SrLaAg2Sb2 (#164)
functional: GGA-PBEsol
DOS near EF (about ±0.2 eV): 0.384 states/eV per atom

CoPt8 (#139)
functional: vdW-DF2
DOS near EF (about ±0.2 eV): 1.460 states/eV per atom
spin polarization near the Fermi level: -23.74 %
highest spin magnetic moment among all atomic sites: 2.095 μ_B

Mo3Ni2 (#12)
functional: PBEsol+SOC
DOS near EF (about ±0.2 eV): 0.523 states/eV per atom

PtPdNi2Si2 (#99)
functional: DFT-LDA
DOS near EF (about ±0.2 eV): 0.157 states/eV per atom

Sc2RuIr (P4/mmm)
functional: r2SCAN+rVV10
DOS near EF (about ±0.2 eV): 0.394 states/eV per atom
average Fermi velocity: 6.797 10⁵ m/s

InGa (#63)
functional: LAK
DOS near EF (about ±0.2 eV): 0.380 states/eV per atom
average Fermi velocity: 12.31 10⁵ m/s

ZrNi2Si2 (I4/mmm), -2.25% biaxial strain in the (110) plane
functional: r2SCAN+rVV10
DOS near EF (about ±0.2 eV): 0.531 states/eV per atom
energy relative to the unstrained structure: 14.84 meV atom⁻¹
average in-plane stress (tensile positive): -7.890 GPa

Ir2Cu2Pt (#12)
functional: HSE
DOS near EF (about ±0.2 eV): 0.518 states/eV per atom

MgCoGe (P4/nmm)
functional: r2SCAN+rVV10
DOS near EF (about ±0.2 eV): 0.469 states/eV per atom

Pb2CuAuO4 (P4/mmm), on the lattice of Ba2CuAuO4
functional: HISS
DOS near EF (about ±0.2 eV): 0.363 states/eV per atom

TiSn (P6/mmm)
functional: TPSS
DOS near EF (about ±0.2 eV): 0.946 states/eV per atom
spin polarization near the Fermi level: -17.86 %
highest spin magnetic moment among all atomic sites: 0.385 μ_B

WRu2Ga (#225)
functional: GGA-PBEsol
DOS near EF (about ±0.2 eV): 1.278 states/eV per atom
average Fermi velocity: 2.246 10⁵ m/s
orientationally averaged unscreened plasma frequency: 3.905 eV
direction-averaged ρλ: 8.473 10⁻¹⁶ Ω m²